First-principles data

compound; space group; case; method; result
FeCo2; P-3m1; (0001) surface, 18.5 Å film; PBEsol; work function Φ 5.1 eV
SnSiO4; I41/amd; (110) surface, 9.3 Å film; HSE06@PBE; calculated E_g 3.4 eV
moncheite (platinum ditelluride); -; Bi replacing Te (Bi_Te), 1 in 18; r2SCAN; DOS near E_F (about ±0.4 eV) 0.332 states/eV per atom
InGaSSe; P-6m2; Pb substituting for Ga, 12.5% Pb; rVV10; "a 3.936 Å; unit-cell edge length c 16.32 Å; mean distance between the dopant and its 4 nearest neighbours 2.817 Å; volume change per atom 2.945 %"